Simulation summary

Formula; System; Theory; Remark; Result
an isolated pair of neutral Mg and Au atoms; lowest electronic state found, relative to the separate atoms; scalar-relativistic PBE0; not checked against measurements; "interaction energy (1.2 Å apart) 48.52 eV; interaction energy (1.3 Å apart) 31.13 eV; interaction energy (1.4 Å apart) 19.89 eV; interaction energy (1.5 Å apart) 12.52 eV; interaction energy (1.6 Å apart) 7.620 eV; interaction energy (1.8 Å apart) 2.113 eV"
isolated C⁰–Si⁰ atom pair; state: lowest found, energy reference: free atoms; scalar-relativistic MP2; not checked against measurements; interaction energy (1.5 Å apart) -3.149 eV
an isolated pair of neutral Ar and Zn atoms; lowest electronic state found, relative to the separate atoms; scalar-relativistic Hartree-Fock; not checked against measurements; "interaction energy (0.5 Å apart) 1049.4 eV; interaction energy (0.6 Å apart) 567.3 eV; interaction energy (0.7 Å apart) 319.1 eV; interaction energy (0.8 Å apart) 192.7 eV; interaction energy (0.9 Å apart) 123.9 eV; interaction energy (1 Å apart) 82.93 eV"
isolated Zn⁰–Te⁰ atom pair; state: lowest found, energy reference: free atoms; scalar-relativistic PBE0; not checked against measurements; "interaction energy (0.7 Å apart) 735.4 eV; interaction energy (0.8 Å apart) 449.0 eV; interaction energy (0.9 Å apart) 272.8 eV; interaction energy (1 Å apart) 166.3 eV; interaction energy (1.1 Å apart) 103.0 eV; interaction energy (1.2 Å apart) 64.94 eV"
isolated Si⁰–Ta⁰ atom pair; state: lowest found, energy reference: free atoms; scalar-relativistic r2SCAN; "not checked against measurements; lacks spin-orbit coupling, which matters here"; "interaction energy (0.9 Å apart) 184.3 eV; interaction energy (1 Å apart) 117.0 eV; interaction energy (1.1 Å apart) 73.71 eV; interaction energy (1.2 Å apart) 46.57 eV; interaction energy (1.3 Å apart) 29.55 eV; interaction energy (1.4 Å apart) 18.68 eV"
an isolated pair of neutral Na and Mg atoms; lowest electronic state found, relative to the separate atoms; scalar-relativistic ωB97M-V; not checked against measurements; "interaction energy (1.4 Å apart) 8.983 eV; interaction energy (1.5 Å apart) 6.976 eV; interaction energy (1.6 Å apart) 5.518 eV; interaction energy (1.8 Å apart) 3.524 eV; interaction energy (2 Å apart) 2.204 eV; interaction energy (2.2 Å apart) 1.309 eV"
an isolated pair of neutral S and Ti atoms; lowest electronic state found, relative to the separate atoms; scalar-relativistic MP2; not checked against measurements; "interaction energy (0.45 Å apart) 1039.6 eV; interaction energy (0.5 Å apart) 779.7 eV; interaction energy (0.6 Å apart) 467.0 eV; interaction energy (0.7 Å apart) 298.6 eV; interaction energy (0.8 Å apart) 185.3 eV; interaction energy (0.9 Å apart) 113.0 eV"
an isolated pair of neutral O and Ti atoms; lowest electronic state found, relative to the separate atoms; scalar-relativistic MP2; not checked against measurements; "interaction energy (0.4 Å apart) 786.6 eV; interaction energy (0.45 Å apart) 582.0 eV; interaction energy (0.5 Å apart) 428.0 eV; interaction energy (0.6 Å apart) 227.5 eV; interaction energy (0.7 Å apart) 121.2 eV; interaction energy (0.8 Å apart) 64.89 eV"
an isolated pair of neutral Be and Ar atoms; lowest electronic state found, relative to the separate atoms; scalar-relativistic r2SCAN; not checked against measurements; "interaction energy (0.3 Å apart) 808.3 eV; interaction energy (0.35 Å apart) 567.4 eV; interaction energy (0.4 Å apart) 408.6 eV; interaction energy (0.45 Å apart) 302.4 eV; interaction energy (0.5 Å apart) 230.3 eV; interaction energy (0.6 Å apart) 145.2 eV"
isolated Ni⁰–Tl⁰ atom pair; state: lowest found, energy reference: free atoms; scalar-relativistic Hartree-Fock; not checked against measurements; "interaction energy (0.35 Å apart) 7995.1 eV; interaction energy (0.4 Å apart) 5459.5 eV; interaction energy (0.45 Å apart) 3859.2 eV; interaction energy (0.5 Å apart) 2784.7 eV; interaction energy (0.6 Å apart) 1475.4 eV; interaction energy (0.7 Å apart) 818.4 eV"
an isolated pair of neutral Br and Sn atoms; lowest electronic state found, relative to the separate atoms; scalar-relativistic Hartree-Fock; not checked against measurements; interaction energy (2.2 Å apart) -1.371 eV
an isolated pair of neutral Rb and Os atoms; lowest electronic state found, relative to the separate atoms; scalar-relativistic r2SCAN; "not checked against measurements; lacks spin-orbit coupling, which matters here"; "interaction energy (1.1 Å apart) 143.6 eV; interaction energy (1.2 Å apart) 91.33 eV; interaction energy (1.3 Å apart) 58.58 eV; interaction energy (1.4 Å apart) 37.68 eV; interaction energy (1.5 Å apart) 24.01 eV; interaction energy (1.6 Å apart) 14.95 eV"
an isolated pair of neutral Ne and Al atoms; lowest electronic state found, relative to the separate atoms; scalar-relativistic MP2; not checked against measurements; "interaction energy (1.5 Å apart) 3.534 eV; interaction energy (1.6 Å apart) 2.544 eV; interaction energy (1.8 Å apart) 1.425 eV; interaction energy (2 Å apart) 0.837 eV; interaction energy (2.2 Å apart) 0.490 eV; interaction energy (2.4 Å apart) 0.278 eV"
an isolated pair of neutral Ne and Kr atoms; lowest electronic state found, relative to the separate atoms; scalar-relativistic r2SCAN; this method missed its lab check on noble gases' repulsion below 80 eV; "interaction energy (2.8 Å apart) 0.075 eV; interaction energy (3 Å apart) 0.023 eV"
isolated Pd⁰–Cd⁰ atom pair; state: lowest found, energy reference: free atoms; scalar-relativistic LDA; not checked against measurements; "interaction energy (0.8 Å apart) 597.6 eV; interaction energy (0.9 Å apart) 370.3 eV; interaction energy (1 Å apart) 238.4 eV; interaction energy (1.1 Å apart) 154.9 eV; interaction energy (1.2 Å apart) 100.8 eV; interaction energy (1.3 Å apart) 65.22 eV"
isolated Si⁰–Ni⁰ atom pair; state: lowest found, energy reference: free atoms; scalar-relativistic PBE0; not checked against measurements; "interaction energy (0.5 Å apart) 766.5 eV; interaction energy (0.6 Å apart) 442.0 eV; interaction energy (0.7 Å apart) 261.5 eV; interaction energy (0.8 Å apart) 150.2 eV; interaction energy (0.9 Å apart) 86.65 eV; interaction energy (1 Å apart) 51.22 eV"
isolated system of two neutral platinum atoms; state: lowest found, energy reference: free atoms; scalar-relativistic LDA; not checked against measurements; "interaction energy (1 Å apart) 324.6 eV; interaction energy (1.1 Å apart) 199.3 eV"
an isolated pair of neutral Ge and Cd atoms; lowest electronic state found, relative to the separate atoms; scalar-relativistic PBE0; "not checked against measurements; the basis may hold a barely bound electron too tightly"; interaction energy (0.35 Å apart) 6325.2 eV
isolated V⁰–Rb⁰ atom pair; state: lowest found, energy reference: free atoms; scalar-relativistic Hartree-Fock; not checked against measurements; "interaction energy (0.25 Å apart) 8988.7 eV; interaction energy (0.3 Å apart) 5915.5 eV; interaction energy (0.35 Å apart) 4081.5 eV; interaction energy (0.4 Å apart) 2788.7 eV; interaction energy (0.45 Å apart) 1972.4 eV; interaction energy (0.5 Å apart) 1445.0 eV"
isolated Sr⁰–Pb⁰ atom pair; state: lowest found, energy reference: free atoms; scalar-relativistic PBE0; not checked against measurements; "interaction energy (0.35 Å apart) 10551.6 eV; interaction energy (0.4 Å apart) 7281.9 eV; interaction energy (0.45 Å apart) 5112.0 eV; interaction energy (0.5 Å apart) 3652.9 eV; interaction energy (0.6 Å apart) 2006.2 eV; interaction energy (0.7 Å apart) 1184.4 eV"
isolated Ca⁰–Xe⁰ atom pair; state: lowest found, energy reference: free atoms; scalar-relativistic Hartree-Fock; not checked against measurements; "interaction energy (2 Å apart) 9.583 eV; interaction energy (2.2 Å apart) 5.437 eV; interaction energy (2.4 Å apart) 3.171 eV; interaction energy (2.6 Å apart) 1.938 eV; interaction energy (2.8 Å apart) 1.257 eV; interaction energy (3 Å apart) 0.864 eV"
isolated V⁰–Os⁰ atom pair; state: lowest found, energy reference: free atoms; scalar-relativistic PBE0; "not checked against measurements; lacks spin-orbit coupling, which matters here"; "interaction energy (1.6 Å apart) -0.186 eV; interaction energy (1.8 Å apart) -2.799 eV"
isolated Ni⁰–Ag⁰ atom pair; state: lowest found, energy reference: free atoms; scalar-relativistic CCSD(T); "not checked against measurements; less sure, as one determinant describes the pair poorly"; interaction energy (1.3 Å apart) 35.40 eV
isolated Ne⁰–Xe⁰ atom pair; state: lowest found, energy reference: free atoms; scalar-relativistic ωB97M-V; the same calculation in r2SCAN missed its lab check on noble gases' repulsion below 80 eV; "interaction energy (3 Å apart) 0.068 eV; interaction energy (3.25 Å apart) 0.015 eV"